Computed values

LaNa2Pt2Sr5 in C2 | a learned potential, on a structure that the potential relaxed and DFT didn't | MLIP-relaxed volume (no DFT relaxation) 41.24 A^3/atom | E_f (MLIP energy and geometry, not DFT-relaxed) -0.264 eV per atom | ML-potential decomposition energy (negative if stable, structure relaxed by the potential and not by DFT) 149 meV per atom
O2SnZn in Pca21 | r²SCAN with independent particles and HSE06's gap, at 589 nm | optical birefringence at λ = 589 nm (provided ħω is below the direct bandgap) 0.028 | refractive index n at 589 nm (below the direct band gap) 2.25